Formula, Space group, Case, Functional, Result
AlY3N, "Pm-3m, #221", "(110) facet, half a plane of Y termination above YAlN", DFT-r2SCAN, outward displacement of the outermost Y atoms relative to the slab centre -0.30 Å
CaZnSn, P63/mmc, "(0001) surface, ending in ZnSn over Ca", DFT-r2SCAN, electron work function 4.8 eV
μ-Ni6Nb7, -, "(0001) facet, Nb termination above Nb and Nb and, on the other side, 3 Ni termination above Nb", DFT-r2SCAN, average surface formation energy 2.40 J/m2; mean direction-averaged surface stress (tensile positive) 1.2 N/m
Cd4TeSe3, P-43m, interstitial H, DFT-HSE06, donor level (1+/0) above Ev 1.41 eV; donor ionization energy (1+/0) 0.01 eV